When the gas-phase dissociative electron attachment e⁻ + RhMeCl2 → RhMeCl⁻ + Cl is calculated with PBE0-D3(BJ)//ωB97X-D3(BJ) (remark: not checked against measurements; a ground state's spin is unsure), the thermodynamic energy threshold E_thr at 0 K is 1.01 eV.
We ran GGA-PBEsol on wurtzite GaN in which Mg replaces 8.33% of the cations and O replaces 8.33% of the anions (stress-free, one quasi-random Ga44Mg4N44O4 cell, single domain) (remark: the same calculation in r2SCAN+rVV10 missed its lab check) and found that its piezoelectric strain constant d33 is 3.4 pm/V, its piezoelectric strain constant d31 is -1.7 pm/V, its piezoelectric strain constant d15 is -3.7 pm/V and its d33,f (clamped film, along c) is 2.43 pm/V.
When a pair made of fluorine substituting for oxygen and a missing oxygen atom in cubic O3Sc2 (in its lowest form at each charge) is calculated with DD-r2SCAN (remark: the supercell may bias an open shell's anisotropy; not checked against measurements), the lower bound over defect orientations of the formation energy change per unit tensile biaxial strain in the (001) plane, defect charge 0 is -59 meV/%, the (dE_f/dε_∥)_max over orientations, (001) biaxial strain, tension positive, q = 0 is 3 meV/%, the minimum ∂E_form/∂ε over orientations, uniaxial tension along [110] with lateral relaxation, charge state 0 is -31 meV/% and the strain derivative of the defect formation energy for uniaxial stress along [110] (tensile strain positive), charge state 0, maximum over defect orientations is 17 meV/%.
When a Ga atom (bonded to 4 O; 3.47 Å from the defect) at interstitial H (charge -1; as H on metal; nearest metals Ga at 1.7 Å, In at 2.1 Å, In at 2.4 Å, Zn at 2.8 Å and In at 3.0 Å) in a-In–Ga–Zn–O with cation ratio In:Ga:Zn = 1:2:1 is calculated with r²SCAN (remark: such values missed their lab check; a learned potential made the glass; usually not the lowest form at this charge; includes a lasting rearrangement of the glass), the quadrupole interaction constant C_Q of the ⁷¹Ga nucleus is 18.6 MHz and the quadrupolar asymmetry parameter ηQ is 0.80.
When SiH3Cl on O-precovered Ru(0001) (quarter monolayer, hcp hollows, 2×2 periodicity) (coverage 0.99 per nm², reacted: split into SiHCl (on O and Ru) and 2 × H (on Ru), 2 Si-H bonds opened) is calculated with RPBE (remark: not checked against measurements; other products may be lower), the energy change on reactive adsorption of the gas-phase molecule (negative if exothermic) is -1.55 eV.
We ran r2SCAN+rVV10 on the reaction H* + H* → H2(g) (recombinative desorption) at two neighbouring top atoms (Ga-H and Ga-H) on Al0.25Ga0.75N(0001) with adsorbed H (H on three top atoms in four, 1.04 nm² cell) (remark: this method missed its lab check on barriers; one random arrangement of the alloy) and found that its forward reaction barrier, Ea,fwd is 2.53 eV and its backward barrier from the adsorbed products is 0.38 eV.
When zirconium substituting for silicon in beta-N4Si3 (net spin 0 μB at charge 0 and 1 μB at charge -1) is calculated with HSE (remark: such barriers missed their lab check, and real ones can be far lower), the classical electron capture barrier at charge 0 from the configuration coordinate diagram is 0.12 eV and the ΔEb for e⁻ capture (Marcus), initial charge state 0 is 0.06 eV.
We ran optB88-vdW//rev-vdW-DF2 on the H2O(a) + O(a) → 2 OH(a) step at the Al3Ti(110) surface terminated by Al atoms (remark: not checked against measurements) and found that its ΔE_rxn (species adsorbed separately) is -0.19 eV.
We ran r²SCAN on C trapped at a vacancy of Cu in CuAl2 [I4/mcm] (C next to 5 Al, including the vacancy's formation, C taken from CH4 with release of H2, removed Cu referred to the pure element) (remark: not checked against measurements) and found that its heat of solution without zero-point correction is 3.22 eV and its E_sol (with ZPE) is 2.65 eV.
When 9R Li [R-3m, #166] is calculated with r2SCAN with spin–orbit coupling (remark: not checked against measurements), the a-axis ρ₀λ figure of merit in the constant-mean-free-path approximation is 9.86 ×10⁻¹⁶ Ω m², the resistivity–mean free path product for transport along c, constant-λ approximation is 9.71 ×10⁻¹⁶ Ω m² and the orientation-averaged ρ₀λ figure of merit in the constant-mean-free-path approximation is 9.80 ×10⁻¹⁶ Ω m².
When the reaction SiH4(g) → SiH3* + H* (dissociative adsorption; SiH3 goes to the C atom and H to the Si atom) at an atom of a step's edge and a top atom bonded to it (bare Si and bare C) on otherwise H-covered 4H-SiC(000-1) with bilayer steps (2.62 nm² cell) is calculated with transition-state theory on RPBE//r2SCAN+rVV10 (remark: r2SCAN+rVV10 missed its lab check on barriers), the log10 of the number of barrier crossings per second per free site from the gas at 1 Torr, 1100 °C is 0.9, the log10 of the number of barrier crossings per second per free site from the gas at 1 Torr, 1350 °C is 1.2 and the log10 of the number of barrier crossings per second per free site from the gas at 1 Torr, 1600 °C is 1.5.
When the gas-phase reaction CrO2 → CrO + O is calculated with a collision-limit estimate on CCSD(T)//PBE0-D3(BJ) (remark: not checked against measurements; a large T1 diagnostic), the log10 of an upper bound on the high-pressure rate constant in s⁻¹ at 200 °C is -40.7, the log10 of an upper bound on the high-pressure rate constant in s⁻¹ at 300 °C is -30.6 and the log10 of an upper bound on the high-pressure rate constant in s⁻¹ at 400 °C is -23.6.
We ran r²SCAN on wurtzite Al0.75Sc0.25N with Hf on 6.25% of the cation sites and compensating vacancies on 2.08% of the cation sites ((0001) film at 0% biaxial strain, one quasi-random Al32Sc12Hf3N48 cell) (remark: the same calculation in r2SCAN+rVV10 missed its lab check) and found that its kt^2 is 19.7 %.
We ran a collision-limit estimate on r2SCAN-D4//PBE0-D3(BJ) with Lindemann falloff on the gas-phase reaction AlCp → Al + Cp (remark: not checked against measurements) and found that its log10(k_max / s⁻¹) at 300 °C in 100 Pa N2, with k_max an upper bound on the rate constant is -16.8.
When the model's 3 In atoms bonded to three O and two As in the In0.5Ga0.5As in a stack of Al2O3 on In0.5Ga0.5As(001) with cation termination is calculated with PBEsol on HSE06 geometries (remark: atoms' shifts narrowly missed their lab check; one small model of the interface; the alloy is an ordered stand-in), the ⟨ΔEB⟩ of In 3d (initial state, zero at the mean line inside the In0.5Ga0.5As) is -0.23 eV, the lowest initial-state In 3d BE shift with respect to the average line position in the In0.5Ga0.5As interior is -0.53 eV and the maximum initial-state In 3d binding energy with the mean line inside the In0.5Ga0.5As taken as zero is -0.01 eV.
When B19 IrW [Pmma, #51] ((001) top surface, current in that plane and perpendicular to [010], single crystal with fully diffuse surfaces) is calculated with r2SCAN + a Boltzmann size-effect model (remark: not checked against measurements; its bulk resistivity comes from a calculation that missed its lab check), the square-wire resistivity at 295 K and 5 nm linewidth is 23.7 μΩ cm, the square-wire resistivity at 295 K and 10 nm linewidth is 18.1 μΩ cm and the square-wire resistivity at 295 K and 20 nm linewidth is 14.9 μΩ cm.
We ran r²SCAN on an O atom (bonded to 2 In, 1 Ga and 1 Zn; to 2 In and 2 Ga without the defect; 3.10 Å from the defect) at an O vacancy (charge 0; the missing O was bonded to 1 In and 2 Ga; nearest metals Ga at 1.6 Å, Ga at 1.8 Å, In at 2.3 Å, Zn at 2.9 Å and Zn at 3.0 Å) in non-crystalline InGaZnO4 (remark: such values missed their lab check; a learned potential made the glass) and found that its nuclear quadrupole coupling constant C_Q of ¹⁷O is -3.14 MHz and its quadrupolar asymmetry parameter ηQ is 0.61.
When an N atom (in C6H14NSi; bonded to 2 C and Si) of reacted SiH3(NiPr2) (split into C6H14NSi (on Ir and O), 2 × H (on Ir) and OH (with O from the slab, with no bond to the surface)) on Ir(111), with a quarter layer of O in fcc hollows (2×2) (coverage 0.98 per nm²) is calculated with PBEsol ΔSCF on r2SCAN+rVV10 geometries (remark: not checked against measurements; other products may be lower), the N 1s binding energy plus the adsorbate-free surface's work function, minus the 1s binding energy of N bonded to 2 C and Si in gaseous SiH3(NiPr2) is -0.52 eV.
When the aqueous cleavage of the Si-N bond of Si(OH)3-NH2 (a cluster model of silicon nitride) by HF (3 further explicit waters, etchant at 1 mol/L, associative path) is calculated with PBE0-D3(BJ)/SMD//B3LYP-D4 (remark: this method missed its lab check), the complexation free energy at 25 °C (reactant complex minus separated reactants) is -5.4 kJ/mol, the relative Gibbs energy of TS1 (Si-F formation, 25 °C, separated reactants taken as zero) is 10.2 kJ/mol, the Gibbs free energy of the intermediate (adduct) relative to the separated reactants at 25 °C is -43.1 kJ/mol, the G(TS2) − G(separated reactants) for the Si–N bond-breaking step at 25 °C is -21.8 kJ/mol and the ΔG of the product complex vs. separated reactants (25 °C) is -52.4 kJ/mol.
We ran PBE0-D3(BJ)/SMD//B3LYP-D4 with 12 explicit outer waters on the displacement of 2 H2O from aqueous [In(H2O)6]³⁺ by one C6H4O2²⁻ ion to form [In(C6H4O2)(H2O)4]⁺ (ligand, in any protonation state: catecholate) (remark: the same calculation in ωB97M-V/SMD missed its lab check; the method's mean absolute error on like measurements is 2.2 log units) and found that its log K for binding at 25 °C is 20.3.
When V_O defect in the interface region of a-SiO2 on a-InGaZnO4, interface model 2 (1.8 Å into the amorphous SiO2 from interface 2, total charge 0, reaction: the O vacancy + H2 → 2 H on its cations) is calculated with HISS (remark: one path at one site in one model; may include a change elsewhere in the stack; not checked against measurements), the initial-state energy, EIS, with the lone neutral site and H2 in the gas phase as the energy zero is 0.07 eV, the transition-state energy relative to the isolated neutral site and gas-phase H2 is 1.91 eV and the final-state energy relative to the isolated neutral site and gas-phase H2 is -0.37 eV.
When the Al-F pair (Al on Cu's site and F on Cu's site) in Cu [Fm-3m] (108-site supercell, 2.97 Å apart, on lattice sites 2.53 Å apart, sharing no host neighbours) is calculated with r²SCAN, the nearest F–Cu separation is 2.16 Å and the displacement of F from the ideal lattice site is 0.53 Å.
We ran ωB97X-D3(BJ) on the reactant complex of the gas-phase oxidative addition Rh(acac) + NH3 → RhH(acac)(NH2) (triplet; acac: acetylacetonate) and found that its Hirshfeld charge of the first reactant fragment is -0.20 e and its net spin population on the first reactant fragment is 1.97.
We ran ωB97M-V/C-PCM//B3LYP-D4 on the aqueous cleavage of the Y-O bond of YF2(H2O)-OY(OH)2(H2O) (a cluster model of Y2O3) by HCl (3 further explicit waters, etchant at 1 mol/L, its parts already together, a path on which the metal first binds the new group) (remark: this method missed its lab check; the change with temperature is unreliable; rough, as its top isn't a saddle; the metal has fewer neighbors than in many solids, so may react far more easily than its film; the metal may hold too few waters; ωB97M-V's barriers on metals are below measured ones; forms with a further bridge, which can be much lower, were left out) and found that its lg(k/s⁻¹) per bond from Eyring theory at 80 °C and c(preassociated etchant) = 1 mol/L is 2.0.
When HCl adsorbed on θ-TaN(0001), with a full layer of NH in the places of the next N (coverage 1.12 per nm², reacted: split into Cl (unbound) and H (on N), 1 Cl-H bond opened) is calculated with vdW-DF2 (remark: not checked against measurements; an idealized termination; other products may be lower), the energy change on reactive adsorption of the gas-phase molecule (negative if exothermic) is -0.24 eV.
When the reaction Si2H6(g) → Si2H5* + H* (dissociative adsorption) at the two atoms of one dimer (bare Ge and bare Ge) on otherwise hydrogen-covered silicon (001)-(2×1) surface (2.36 nm² cell) is calculated with r2SCAN+rVV10, the zero-point energy correction to the activation energy from the adsorbed state is -0.03 eV, the ZPE(TS) − ZPE(separated reactants) is 0.00 eV, the zero-point correction to E_ads before reaction is 0.03 eV and the zero-point energy correction to the reaction energy from the separated reactants to the product is 0.04 eV.
When the fragmentation of gaseous NFCl2⁺ to NFCl⁺ and a neutral Cl atom is calculated with ωB97M-V//ωB97X-D3(BJ) (remark: not checked against measurements), the ΔE of dissociation at 0 K is 1.95 eV.
When a substitutional nitrogen impurity (N_O) in amorphous Ga2O3 (at an O site originally bonded to Ga at 1.85 Å, Ga at 1.85 Å, Ga at 1.96 Å) is calculated with HSE (remark: a learned potential made the glass; not checked against measurements, and a related check on crystals missed; the RPA puts such levels lower in energy; one site in one model), the transition level ε(+/-) measured down from the CBM is 1.37 eV.
We ran r²SCAN on cubic AlNi [Pm-3m, #221] (in tension along [211], other stresses relaxed) and found that its dilatation at 15% applied strain in tension is 4.8 %, its dilatation at 17.5% applied strain in tension is 5.5 %, its dilatation at 18.1% applied strain in tension is 5.5 %, its dilatation at 18.8% applied strain in tension is 5.7 %, its dilatation at 20% applied strain in tension is 5.9 % and its dilatation at 21.3% applied strain in tension is 6.1 %.
We ran GGA-PBEsol on Nb at the Σ11 (332)[1-10] STGB in bcc Mo (one solute atom per 0.93 nm²) (remark: only its sign in r2SCAN was checked against measurements) and found that its Rice-Wang strengthening energy per solute atom (positive = strengthening, negative = embrittling), solute in its most stable site on either fracture surface is -0.02 eV.
When an In atom (neighbours O at 2.07, 2.11, 2.12, 2.20 and 2.37 Å; nearest metal Zn at 3.02 Å; 2.43 Å from the defect) at an O vacancy (charge +1; the missing O was bonded to 4 In; nearest metals In at 1.9 Å, In at 2.2 Å, In at 2.3 Å, In at 2.4 Å and Ga at 3.4 Å) in a-In–Ga–Zn–O with cation ratio In:Ga:Zn = 3:1:2 is calculated with r²SCAN (remark: a learned potential made the glass; it may ionize in a larger cell), the s-like net spin within the atom's PAW radius is 0.010 electrons, the spin-up minus spin-down p occupancy of the atom's PAW sphere is 0.005 electrons and the d-projected spin population within the atomic PAW sphere is 0.004 electrons.
When the reaction [C5H7O2]* + Mo(PhEt)2 → [C5H7O2]Mo(PhEt)* + PhEt (Mo(PhEt)2 = bis(ethylbenzene)molybdenum) at a full inhibitor layer of acetylacetone (enol) (bound by Hacac + OH* → C5H7O2* + H2O; 3.6 per nm²), less one molecule per cell, on amorphous Al2O3 with 7.2×10¹⁴ OH/cm² (1.11 nm² cell, gas at 10 Pa) is calculated with transition-state theory on r2SCAN+rVV10 (remark: not checked against measurements; a lower path may exist; from a constrained structure, not a true saddle; one patch of a glass that a learned potential made; the slab has a lower form; with estimated vibrations), the lg(k_rev/s⁻¹), T = 250 °C is -4.1 and the log10 of the reaction probability per impingement at T = 250 °C is -28.5.